DFT results

Task: estimate the r²SCAN+rVV10 result for MgBi2 intermetallic (space group Cmcm).
Answer: E_form 0.0 eV/atom